{"formula": "(101) surface of α-cristobalite SiO2 with 4.9 Q³ silanols/nm²", "case": "band of the Mo-N stretch of N bonded to C and Mo (mixed with the C-N stretch of N bonded to C and Mo; rock of CH3 bonded to C; one mode per cell) at the reacting site after the step O-H* + Mo(NtBu)2(NMe2)2 → O-Mo(NtBu)2(NMe2)* + HNMe2, simulation cell of 1.6 nm²", "xc": "GGA-PBEsol", "remark": "not checked against measurements; the product may have lower forms", "surface-normal component of the infrared intensity per cell [km/mol]": 17}